DFT results

| Crystal | Case | Functional | Remark | Net s spin on the atom (in its PAW sphere) [electrons] | Net p spin on the atom (in its PAW sphere) [electrons] |
|---|---|---|---|---|---|
| a-InGaZnO4 (low density, 5.53 g/cc) | O atom (neighbours Ga at 1.81 Å (which has 3 O), Zn at 1.89 Å (4 O), Zn at 1.97 Å (5 O); 2.59 Å from the defect) at an O vacancy (charge +1; the missing O was bonded to 1 In, 1 Ga and 1 Zn; nearest metals Ga at 1.9 Å, In at 2.1 Å, Zn at 2.7 Å, Zn at 2.8 Å and Zn at 3.4 Å) | LAK on r2SCAN geometries | a learned potential made the glass; it may ionize in a larger cell; this form is never the stable one in HSE06 | 0.007 | 0.056 |